DFT results

tetragonal Cu₂LiP₂(100) slab (space group I4/mmm), 5.8 Å thick film / DFT-PBE / near-Fermi-level density of states (DOS, window half-width ≈ 0.2 eV): 0.178 states/eV per atom
trigonal PdTeSe(11-20) slab (space group P3m1), 7.8 Å thick film / DFT-PBE / near-Fermi-level density of states (DOS, window half-width ≈ 0.2 eV): 0.523 states/eV per atom
B2 AlNi(110) slab (space group Pm-3m), 6.1 Å thick film / DFT-PBEsol / near-Fermi-level density of states (DOS, window half-width ≈ 0.2 eV): 0.488 states/eV per atom
Rh(111) slab, 11.1 Å thick film / DFT (r2SCAN) / near-Fermi-level density of states (DOS, window half-width ≈ 0.2 eV): 1.561 states/eV per atom